{"compound": "partially Cl-substituted H–Si(111), one H per top Si atom before 5.2 H→Cl exchanges per nm²", "system": "one impact of a neutral 50 eV Ar atom, 0° incidence (along the normal), aimed 0.1 Å from the top Si atom, passing an H 1.5 Å above the top at 0.10 Å and an Si at the top at 0.10 Å, slab temperature 0 K, depths from the uppermost host atom, positive into the slab", "method": "r2SCAN molecular dynamics", "remark": "one trajectory, not a mean", "depth of the projectile at t = 23.6 fs [Å]": -1.26, "depth of the projectile at t = 31 fs [Å]": -0.65, "depth of the projectile at t = 148.6 fs [Å]": 1.39, "depth of the projectile at t = 249.8 fs [Å]": -0.15, "depth of the projectile at t = 311.4 fs [Å]": -2.03, "depth of the projectile at t = 390.6 fs [Å]": -4.60}